Simulation summary

amorphous oxide of In and Ga in the atomic ratio 3:1, no defects, quench #7 by r2SCAN ΔSCF (remark: such values missed their lab check; a learned potential made the glass) => shift in the average binding-energy separation (O 1s minus In 3d) with respect to crystalline In$_2$O$_3$ -0.03 eV, shift in mean XPS binding energy difference (O 1s − Ga 2p), referenced to crystalline β-phase Ga$_2$O$_3$ -0.39 eV